Simulation summary

GGA-PBEsol run on Ta2W3, (001) film, about 8 Å thick ({100} on the underlying cubic axes) finished: DOS near E_F (about ±0.2 eV) = 1.369 states/eV per atom